- Si vacancy near the interface of HfO2/SiO2 on Si0.75Ge0.25(001) strained to Si, 1.7 Å into the Si0.75Ge0.25 from interface 1, the upper (001) face of Si0.75Ge0.25 against SiO2, at a site bonded to 1 Ge + 3 Si: HISS (remark: one site in one model; one charge is only metastable; a nearby site is lower; a lower state of another sort isn't counted; includes a wider rearrangement of the stack; the same calculation in HSE06 missed its lab check) trap energy ET − EV for the +1/0 transition, with respect to the Si0.75Ge0.25 valence band -0.12 eV
- regular Si-Si bond near the SiO2/Si0.75Ge0.25(001) interface with Si0.75Ge0.25 strained to Si, 1.6 Å deep in Si0.75Ge0.25 from interface 1, site coordinated by 1 O and 3 Si: TASK (remark: one site in one model; one charge is only metastable; the same calculation in HSE06 missed its lab check) trap energy ET − EV for the +2/+1 transition, with respect to the Si0.75Ge0.25 valence band -0.76 eV, trap energy ET − EV for the +2/0 transition, with respect to the Si0.75Ge0.25 valence band -1.23 eV, trap energy ET − EV for the +1/0 transition, with respect to the Si0.75Ge0.25 valence band -1.71 eV
- N on Si's site near the interface of pseudomorphic Si0.75Ge0.25 on Si(001), Si side of interface 1, d = 3.7 Å: TASK (remark: one site in one model; the same calculation in HSE06 missed its lab check) trap energy ET − EV for the 0/-1 transition, with respect to the Si0.75Ge0.25 valence band 0.53 eV